Calculated properties

crystal  symmetry  case  functional  remark  result  lab value
tetragonal GeO<sub>8</sub>SiTi<sub>2</sub>  #119  at the lattice parameters of Sn<sub>2</sub>SiGeO<sub>8</sub>  B3PW91  -  computed min. direct gap 4.120 eV  -
hexagonal AlC<sub>2</sub>Nb<sub>4</sub>Zn  #187  -  GGA-PBEsol  -  atomic volume 14.3 A^3/atom  -
orthorhombic InN<sub>3</sub>ScY  #44  -1.5% biaxial (001) strain at constant perpendicular cell length  HSE  -  computed min. direct gap 2.644 eV  -
monoclinic Ge<sub>6</sub>S<sub>5</sub>Se  #12  -  r²SCAN50  -  computed band gap 1.68 eV  -
rhombohedral Cu<sub>2</sub>I<sub>6</sub>Te  #148  -  r²SCAN+D4  -  formation energy per atom -0.37 eV/atom  -
fluorite CaF<sub>2</sub>  -  (110) biaxial strain, ε = +1%  r²SCAN  -  density 3.186 g/cc; average nearest-neighbor distance ⟨d<sub>NN</sub>⟩ 2.354 Å; minimum first-shell distance around Ca 2.354 Å; maximum first-shell Ca–neighbour separation r<sub>max</sub> 2.375 Å; ε<sub>zz</sub> (z normal to the (110) plane) -0.838 %  unstrained CaF2 (Fm-3m): density 3.18 g/cm³ (natural)
orthorhombic PbSe<sub>2</sub>Te<sub>2</sub>Zn<sub>3</sub>  #38  -  r²SCAN  -  density 6.013 g/cc; average nearest-neighbor distance ⟨d<sub>NN</sub>⟩ 2.571 Å; unit-cell edge length a 4.199 Å; b lattice parameter 9.627 Å; cell length c 11.15 Å; mean Zn-site bond distance (CN = 4) 2.606 Å  -
tetragonal HfInZr  #129  -  r²SCAN  -  unit-cell edge length a 4.210 Å; cell length c 7.827 Å; density 9.204 g/cc; average nearest-neighbor distance ⟨d<sub>NN</sub>⟩ 2.993 Å; minimum first-shell distance around Hf 2.977 Å; maximum first-shell Hf–neighbour separation r<sub>max</sub> 3.346 Å  -
tetragonal Au<sub>2</sub>HfTi  #99  (001) biaxial strain, ε = -1.5%  HSE12  -  atomic volume 17.8 A^3/atom  -
Hf4CN  I-4m2  -  r²SCAN+SOC  -  density of electronic states g(E) within roughly 0.2 eV on either side of the Fermi level 0.362 states/eV per atom  -
orthorhombic Pt<sub>2</sub>Ta  #71  shear strain of +3.6% between the [100] and [010] directions  r²SCAN  -  lowest zone-centre optic mode frequency (negative when imaginary) 101.9 cm⁻¹  -
rhombohedral CaLuS<sub>2</sub>  #166  -  GGA-PBEsol  -  atomic volume 20.2 A^3/atom  -
GaAl2Sb3  P31m  -  r²SCAN  without LO-TO splitting  highest-frequency Γ mode without LO–TO splitting 320 cm⁻¹  -
rhombohedral Al<sub>5</sub>As<sub>2</sub>P<sub>3</sub>  #160  (0001) biaxial strain, ε = -0.75%  r²SCAN  -  lowest zone-centre optic mode frequency (negative when imaginary) 63.74 cm⁻¹; average ε<sub>∞</sub> 7.641; directionally averaged long-wavelength refractive index 2.764; birefringence (n<sub>e</sub> − n<sub>o</sub>) 0.013  -
AlB2-type B<sub>2</sub>V  #191  -  v2-sregTM  -  density of electronic states g(E) within roughly 0.4 eV on either side of the Fermi level 0.392 states/eV per atom  -
monoclinic Al<sub>2</sub>InTe<sub>3</sub>  #12  -  r²SCAN+D3(BJ)  -  atomic volume 33.0 A^3/atom  -
trigonal NiPdReSe<sub>6</sub>  #149  at the lattice parameters of MnNiPdSe<sub>6</sub>  PBEsol+SOC  -  density of electronic states g(E) within roughly 0.2 eV on either side of the Fermi level 0.752 states/eV per atom  -
triclinic Br<sub>5</sub>H<sub>2</sub>In  #1  -  rev-vdW-DF2  doubtful: it includes the strain energy of another functional's geometry  formation energy per atom -0.66 eV/atom  -
tetragonal Bi<sub>2</sub>KMg<sub>2</sub>Rb  #99  -  PET-OMat-S (machine-learned potential)  -  lowest zone-centre optic mode frequency (negative when imaginary) 49.75 cm⁻¹; directionally averaged lattice thermal conductivity κ<sub>L</sub> at 300 K 1.441 W m-1 K-1; lattice thermal conductivity perpendicular to the c axis at 300 K 1.879 W m-1 K-1; lattice thermal conductivity κ<sub>L</sub> along c at 300 K 0.566 W m-1 K-1; isotopically pure lattice thermal conductivity κ<sub>pure</sub> at 300 K, averaged over x, y and z 1.456 W m-1 K-1  -
orthorhombic Cu<sub>4</sub>K<sub>4</sub>S<sub>3</sub>Se  #44  (010) biaxial strain, ε = +2.4%  N12  -  strain energy E<sub>s</sub> 9.537 meV/atom; ⟨σ<sub>∥</sub>⟩ (tension positive) 2.989 GPa  -
WC-type BRu  -  (10-10) biaxial strain, ε = -1%  HSE  -  atomic volume 9.7 A^3/atom  -
cubic AlB<sub>3</sub>N<sub>4</sub>  #215  -0.5% uniaxial strain parallel to [110]  r²SCAN  -  computed band gap 4.11 eV  -
orthorhombic BaBeCaSb<sub>2</sub>  #36  (100) biaxial strain, ε = -0.8%  r²SCAN  -  strain energy E<sub>s</sub> 0.886 meV/atom; ⟨σ<sub>∥</sub>⟩ (tension positive) -0.596 GPa  -
cubic Laves phase Cr<sub>2</sub>Ta  -  -1% uniaxial strain parallel to [111]  GGA-PBEsol  -  computed band gap 0.00 eV  -
IrAg2CuAl4  P3m1  -  vdW-DF-C09  -  density of electronic states g(E) within roughly 0.2 eV on either side of the Fermi level 0.236 states/eV per atom  -
trigonal HfS<sub>3</sub>Se<sub>5</sub>Sn<sub>3</sub>  #156  +1% uniaxial strain parallel to [11-20]  rVV10  -  strain energy E<sub>s</sub> 0.725 meV/atom; applied uniaxial stress (σ > 0 for tension) 0.903 GPa  -
rhombohedral AuCTaTi  #160  -  GGA-PBEsol  -  density of electronic states g(E) within roughly 0.2 eV on either side of the Fermi level 0.360 states/eV per atom; Fermi velocity averaged over the Fermi surface 2.454 10⁵ m/s; Voigt–Reuss–Hill shear modulus 78.23 GPa; Hill Young's modulus E<sub>H</sub> 207.7 GPa; elastic tensor component C<sub>11</sub> 318.7 GPa; elastic tensor component C<sub>12</sub> 122.3 GPa  -
tetragonal Ba<sub>2</sub>RuSe<sub>6</sub>Sr  #87  -  optB86b-vdW  -  magnetic moment 0.05 μB per atom  -
monoclinic S<sub>2</sub>Se<sub>3</sub>TeV<sub>3</sub>  #8  -  r²SCAN+D3(BJ)  -  maximum local spin moment 1.064 μ_B  -
monoclinic Li<sub>2</sub>STe<sub>3</sub>Tl<sub>2</sub>  #5  (001) biaxial strain, ε = -0.5%  r²SCAN  without LO-TO splitting  highest-frequency Γ mode without LO–TO splitting 376 cm⁻¹  -
monoclinic Au<sub>3</sub>O<sub>6</sub>ScY<sub>2</sub>  #12  -  GGA-PBEsol  doubtful  reciprocal of the direction-averaged inverse hole effective mass 0.449 m₀  -
monoclinic S<sub>3</sub>Sb<sub>2</sub>  #11  -  HSE  -  computed min. direct gap 1.344 eV  S3Sb2 (Pnma): smallest direct gap 1.72 eV (single crystal, optical absorption)